DFT results

Within TASK, the tetragonal MnAg3S4(100) surface [I-42m] (d_slab = 14.0 Å) is found to have a magnetic moment per atom of 0.25 μ_B/atom.
Within MS0, V_Pd× in rhombohedral BaPd2Al [R-3m] (52-atom host supercell, chemical potentials taken from the elemental phases) (remark: doubtful: it includes the strain energy of another functional's geometry) is found to have an E_form of 1.53 eV.
Within HSE06, V_Se× in a sheet of Mo2SSeTe2 (36-atom supercell) is found to have a calculated largest gap near E_F of 1.323 eV and a calculated gap between the highest occupied and lowest unoccupied levels of 1.323 eV.
Within r²SCAN, Y_Ca (site 2 of 3) in tetragonal SrCa6Mg2 [P4/mmm] (site fraction 1/24) is found to have a unit-cell parameter a of 5.266 angstrom, a c-axis length of 13.20 angstrom, a mean dopant-site bond length (CN = 12) of 3.845 angstrom and a ΔV/V (per-atom volumes) of -0.897 %.
Within rev-vdW-DF2, a neutral Ta-on-Zr antisite in a sheet of Zr2TaS6 (27-atom cell) (remark: doubtful: the cells may differ in a second way, such as a distortion that only some of them made, so their differences needn't come from the stated change) is found to have a D(E) averaged from about 0.4 eV below to about 0.4 eV above E_F of 0.312 states/eV per atom.
Within PBEsol+DMFT, Pb_V in 1T-vanadium diselenide [P-3m1] (doped with 25% lead) is found to have a maximum dynamically screened moment of a d shell in the paramagnetic state of 1.123 μ_B and a maximum instantaneous local moment of a d shell of 2.089 μ_B.
Within r²SCAN, V_Al× (next to 11 Al and 1 Ge) in tetragonal Al8Ge [I4/mmm] (27-atom supercell) (remark: doubtful) is found to have a D(E) averaged from about 0.4 eV below to about 0.4 eV above E_F of 0.391 states/eV per atom.
the monoclinic dysprosium niobate(010) surface [C2/c] (d_slab = 10.9 Å) was studied in PBEsol, where its surface energy per unit area equals 1.29 J m-2.
the rhombohedral CsScS2(11-20) surface [R3m] (d_slab = 13.4 Å) was studied in PBEsol, where its ionization potential (IP) equals 3.87 eV.
triclinic Ni12P5 [P-1] was studied in BEEF-vdW, where its D(E) averaged from about 0.4 eV below to about 0.4 eV above E_F equals 0.550 states/eV per atom.
Within PBEsol, the hexagonal Ca2Mg3Ir(10-10) surface [P63/mmc] (d_slab = 5.1 Å) (remark: doubtful) is found to have a D(E) averaged from about 0.2 eV below to about 0.2 eV above E_F of 0.816 states/eV per atom.
Within PBEsol+DMFT, Au_Pd in tetragonal PtPd2In [P4/mmm] (doped with 25% gold) is found to have a maximum dynamically screened moment of a d shell in the paramagnetic state of 0.033 μ_B and a maximum instantaneous local moment of a d shell of 0.703 μ_B.
Within PET-OMAD-S (machine-learned potential), the tetragonal Rh4Zn3Sb(100) surface [I4/mmm] (d_slab = 4.3 Å) is found to have a surface energy per unit area of 1.54 J m-2.
orthorhombic LaPtSi2 [Cmcm] was studied in PET-MAD-S 1.6 (machine-learned potential), where its formation energy equals -1.10 eV per atom.
the tetragonal Ti3FeIr2(101) surface [P4/mmm] (d_slab = 5.6 Å) was studied in PET-OMat-S (machine-learned potential), where its surface energy per unit area equals 2.28 J m-2.
the tetragonal Mn3B2(101) surface [P4/mbm] (d_slab = 6.4 Å) was studied in r²SCAN, where its D(E) averaged from about 0.2 eV below to about 0.2 eV above E_F equals 0.627 states/eV per atom, its spin polarization near the Fermi level equals 18.08 % and its max. atomic spin moment m_s equals 3.476 μ_B.
Within PET-MAD-S 1.6 (machine-learned potential), Cu substituting for Ti in TiS [P-6m2] (1 in 18) is found to have a substitutional energy of 2.89 eV.
Pb4SeTe3 [P-1] was studied in r²SCAN, where its unit-cell parameter a equals 4.559 angstrom, its lattice parameter b equals 7.886 angstrom, its c-axis length equals 7.895 angstrom, its density ρ equals 8.006 g/cm3, its average nearest-neighbor distance ⟨d_NN⟩ equals 3.177 angstrom and its average distance between Se and its 6 nearest neighbours equals 3.132 angstrom.
the cubic La3Sb(311) surface [Pm-3m] (d_slab = 8.9 Å) was studied in HSE06, where its calculated VBM–CBM gap equals 0.00 eV.
Within vdW-DF-C09, rhombohedral SrMg2Zn2Ge2 [R-3m] is found to have a D(E) averaged from about 0.4 eV below to about 0.4 eV above E_F of 0.234 states/eV per atom.
Within PBEsol, tetragonal AgIn2BiTe2 [I-4m2] is found to have an elastic stiffness c44 of 19.44 GPa, a Hill-averaged Poisson ratio of 0.345, a longitudinal sound velocity v_l (polycrystalline) of 3.058 km/s, a polycrystalline transverse sound velocity of 1.487 km/s and an elastic Debye temperature θ_D of 152.6 K.
The (110) surface of ZrAg4 [I4/m] (18.5 Å film) was studied in LDA, where its D(E) averaged from about 0.2 eV below to about 0.2 eV above E_F equals 0.387 states/eV per atom.
Within HISS+SOC, monoclinic Ba6RuPtPd8Au8 [P2] is found to have a calculated VBM–CBM gap of 0.00 eV.
A neutral Pt-on-Zn antisite (site 2 of 2) in NbPt12Zn3 [P4/mmm] (32-atom cell, from the pure elements) was studied in PET-MAD-S 1.6 (machine-learned potential), where its E_form equals 1.50 eV.
Within r2SCAN+D3(BJ)-ATM, a sheet of Mo2S3Te [C2/m] (2 layers) is found to have an electron affinity (EA) of 4.80 eV.
Within r²SCAN, In substituting for Si in Zn2SiO4-V [Imma] (1 in 4) is found to have a unit-cell parameter a of 5.792 angstrom, a lattice parameter b of 11.77 angstrom, a c-axis length of 8.508 angstrom, a mean dopant-site bond length (CN = 4) of 2.034 angstrom and a ΔV/V (per-atom volumes) of 4.833 %.
Within HISS, the (010) surface of BaCuSbSe3 [P21/m] (8.2 Å film) (remark: doubtful: it includes the strain energy of another functional's geometry) is found to have a surface energy per unit area of 0.30 J m-2.
Within PBEsol, Ni_Zn (site 1 of 4) in tetragonal Ir2AgZn9 [P4/mmm] (site fraction 1/36) is found to have a substitutional energy of -0.27 eV.
Within PBEsol, tetragonal Cs2SnCl3Br [I4mm] is found to have a calculated VBM–CBM gap of 1.30 eV.
Within HSE06, a (10-10) thin film of Y2Pt4InAl (approx. thickness 8 Å, Ni instead of the outermost Pt) is found to have a D(E) averaged from about 0.2 eV below to about 0.2 eV above E_F of 0.480 states/eV per atom.
CuAl2-type diiron boride was studied in MS-PBEl (remark: doubtful: it includes the strain energy of another functional's geometry), where its formation energy equals -0.26 eV per atom. In the lab, it shows a formation enthalpy of -71.2 kJ/mol (tetragonal).
V_Sc× (site 2 of 4) in monoclinic Sc4Al3N7 [Cm] (42-atom host supercell, chemical potentials taken from the elemental phases) was studied in r2SCAN+rVV10, where its E_form equals 9.60 eV.